Computed values

In experiments on the interface of GaN with AlN, the valence band offset is 0.8 eV (GaN's edge is the higher, film, AlN/GaN growth order, on SiC or Al2O3, in situ XPS) and the conduction band offset is 2.05 eV (in size, (0001) face). r2SCAN+rVV10 with HSE06 band edges gives P63mc AlN(10-10) on P63mc GaN(10-10) a valence band step from the substrate to the film of -0.850 eV and a conduction band step from the substrate to the film of 1.59 eV.
r2SCAN+rVV10 with HSE06 band edges gives Fm-3m LiF(100) on R-3m Ba2NF(10-14) a valence band step from the substrate to the film of -5.67 eV and a conduction band step from the substrate to the film of 4.34 eV.
r2SCAN+rVV10 with HSE06 band edges predicts that the I4/mmm Sm2O2Te (103)/Fm-3m CsF (110) heterojunction (remark: 4f levels left out) has a valence band step from the substrate to the film of 5.23 eV and a conduction band step from the substrate to the film of -0.0913 eV.
r2SCAN+rVV10 with HSE06 band edges gives the Fm-3m CaO (100)/I4/mmm Na2HgO2 (001) heterojunction a valence band step from the substrate to the film of 0.698 eV and a conduction band step from the substrate to the film of 3.22 eV.
r2SCAN+rVV10 with HSE06 band edges predicts that the Pnma CaSc2O4 (001)/Fm-3m ZrO2 (111) heterojunction has a valence band step from the substrate to the film of 0.0728 eV and a conduction band step from the substrate to the film of 0.274 eV.
r2SCAN+rVV10 with HSE06 band edges predicts that P63mc ZnO(11-20) on Cmcm Ta3N5(001), fit 2 has a valence band step from the substrate to the film of -1.31 eV and a conduction band step from the substrate to the film of -1.02 eV.
r2SCAN+rVV10 with HSE06 band edges gives P63/mmc MoTe2(0001) on P21/m V2O5(001) a valence band step from the substrate to the film of 2.15 eV and a conduction band step from the substrate to the film of 0.525 eV.
r2SCAN+rVV10 with HSE06 band edges predicts that the F-43m AlSb (110)/I-42d CuInTe2 (110) heterojunction has a valence band step from the substrate to the film of -0.0565 eV and a conduction band step from the substrate to the film of 0.666 eV.
r2SCAN+rVV10 with HSE06 band edges gives the I-42d CuAlS2 (110)/P3_121 Te (10-10) heterojunction a valence band step from the substrate to the film of -0.704 eV and a conduction band step from the substrate to the film of 2.02 eV.
r2SCAN+rVV10 with HSE06 band edges predicts that Fm-3m KBr(110) on R-3m KNdTe2(10-14), fit 2 (remark: 4f levels left out) has a valence band step from the substrate to the film of -2.62 eV and a conduction band step from the substrate to the film of 1.31 eV.
r2SCAN+rVV10 with HSE06 band edges gives the Fm-3m NaCl (100)/I4_1/a BaMoO4 (001) heterojunction a valence band step from the substrate to the film of 0.173 eV and a conduction band step from the substrate to the film of 1.33 eV.
r2SCAN+rVV10 with HSE06 band edges predicts that the P6_3mc ZnO (10-10)/P2/c InTaO4 (010) heterojunction has a valence band step from the substrate to the film of 1.30 eV and a conduction band step from the substrate to the film of -1.53 eV.
r2SCAN+rVV10 with HSE06 band edges gives Pm-3m Ca3PN(100) on I4/mmm Ca4As2O(001), fit 2 a valence band step from the substrate to the film of 1.23 eV and a conduction band step from the substrate to the film of 0.984 eV.
r2SCAN+rVV10 with HSE06 band edges predicts that P42/mnm MgF2(101) on C2/c ZnSiO3(100) has a valence band step from the substrate to the film of -1.52 eV and a conduction band step from the substrate to the film of 2.56 eV.
r2SCAN+rVV10 with HSE06 band edges gives Pnma CaZrO3(100) on P42/mnm SnO2(100), fit 2 a valence band step from the substrate to the film of -0.0121 eV and a conduction band step from the substrate to the film of 2.77 eV.
r2SCAN+rVV10 with HSE06 band edges gives the P-3m1 Pr2O2Se (0001)/Fd-3m Si (111) heterojunction, fit 4 (remark: 4f levels left out) a valence band step from the substrate to the film of -1.13 eV and a conduction band step from the substrate to the film of 0.752 eV.
r2SCAN+rVV10 with HSE06 band edges gives the Fm-3m K2O (111)/I4_1/amd BaCu2O2 (112) heterojunction, fit 2 a valence band step from the substrate to the film of 1.55 eV and a conduction band step from the substrate to the film of 2.18 eV.
r2SCAN+rVV10 with HSE06 band edges predicts that P-3m1 Mg3Sb2(0001) on P63/mmc K3Bi(0001) has a valence band step from the substrate to the film of -0.461 eV and a conduction band step from the substrate to the film of -0.114 eV.
r2SCAN+rVV10 with HSE06 band edges gives the P6_3/mmc BN (0001)/R3m ZrCl2 (0001) heterojunction, fit 2 a valence band step from the substrate to the film of -2.22 eV and a conduction band step from the substrate to the film of 1.93 eV.
r2SCAN+rVV10 with HSE06 band edges predicts that the P4_2/mnm MgF2 (101)/R3m InGaZnO4 (11-20) heterojunction has a valence band step from the substrate to the film of -3.25 eV and a conduction band step from the substrate to the film of 3.40 eV.
r2SCAN+rVV10 with HSE06 band edges predicts that P4mm PbTiO3(100) on P4mm BaTiO3(100) has a valence band step from the substrate to the film of 0.867 eV and a conduction band step from the substrate to the film of 0.440 eV.
r2SCAN+rVV10 with HSE06 band edges predicts that the Pca2_1 ZrO2 (100)/Pcca BiGaO3 (100) heterojunction has a valence band step from the substrate to the film of -0.844 eV and a conduction band step from the substrate to the film of 1.72 eV.
r2SCAN+rVV10 with HSE06 band edges gives the P4_2/mnm GeO2 (101)/P312 SrGeTeO6 (11-20) heterojunction, fit 2 a valence band step from the substrate to the film of 1.13 eV and a conduction band step from the substrate to the film of -0.371 eV.
r2SCAN+rVV10 with HSE06 band edges gives the P6_3mc ZnO (11-20)/R-3m RbLaO2 (10-14) heterojunction a valence band step from the substrate to the film of 0.559 eV and a conduction band step from the substrate to the film of -1.66 eV.
r2SCAN+rVV10 with HSE06 band edges gives the P6_3/mmc K3Sb (10-10)/P6_3/m Ba4Ta2O9 (0001) heterojunction, fit 2 a valence band step from the substrate to the film of 2.09 eV and a conduction band step from the substrate to the film of -2.64 eV.
r2SCAN+rVV10 with HSE06 band edges predicts that the Fm-3m BaTe (100)/Cmcm Ta3N5 (001) heterojunction has a valence band step from the substrate to the film of 0.858 eV and a conduction band step from the substrate to the film of 0.666 eV.
r2SCAN+rVV10 with HSE06 band edges gives Fm-3m MgO(100) on R3m InSe(0001) a valence band step from the substrate to the film of -0.791 eV and a conduction band step from the substrate to the film of 4.78 eV.
r2SCAN+rVV10 with HSE06 band edges gives the Fm-3m SrS (100)/P4_12_12 SiO2 (001) heterojunction a valence band step from the substrate to the film of 2.72 eV and a conduction band step from the substrate to the film of -1.42 eV.
r2SCAN+rVV10 with HSE06 band edges gives the Fm-3m SrCl2 (111)/P4_2/ncm AuI (001) heterojunction a valence band step from the substrate to the film of -2.72 eV and a conduction band step from the substrate to the film of 1.82 eV.
r2SCAN+rVV10 with HSE06 band edges gives the Cmc2_1 Mg2PN3 (100)/R-3 ZnSnF6 (11-20) heterojunction a valence band step from the substrate to the film of 5.04 eV and a conduction band step from the substrate to the film of 3.87 eV.
r2SCAN+rVV10 with HSE06 band edges gives the R-3m Bi2Te3 (0001)/F-43m ZnS (110) heterojunction a valence band step from the substrate to the film of 1.12 eV and a conduction band step from the substrate to the film of -2.03 eV.
r2SCAN+rVV10 with HSE06 band edges predicts that the P6_3/mmc BN (0001)/Pnma SnS (100) heterojunction has a valence band step from the substrate to the film of -2.12 eV and a conduction band step from the substrate to the film of 2.17 eV.